Simulation summary

Task: estimate the LDA result for monoclinic AuRhS2 (space group P2/c) (remark: doubtful: the gap is so narrow that the bands may be crossed or inverted).
Answer: theoretical band gap 0.14 eV

Q: What does HSE06 give for SrPt3C (space group P4mm)?
A: The volume is 16.2 Å³/atom.

Task: estimate the PET-MAD-S 1.6 (machine-learned potential) result for Ta3Ti3Ge2 (space group R32) (1 + 1 superlattice).
Answer: volume 16.3 Å³/atom

Q: What does r2SCAN give for orthorhombic WPtPd (space group Imm2)?
A: The formation energy is -0.22 eV/atom.

Task: estimate the PET-OMat-S (machine-learned potential) result for orthorhombic FeCo3Ga2 (space group Cmmm).
Answer: formation energy -0.20 eV/atom

Task: estimate the r2SCAN result for Fe3Cd (space group Pm-3n).
Answer: net magnetic moment 2.07 μB/atom

Q: What does PET-OMAD-S (machine-learned potential) give for PdAu2Se (space group Cmcm)?
A: The formation energy is 0.01 eV/atom.

Q: What does PBEsol give for tetragonal Mn2Co4AlGe (space group P4/nmm) (2/2 superlattice)?
A: The net magnetic moment is 1.13 μB/atom.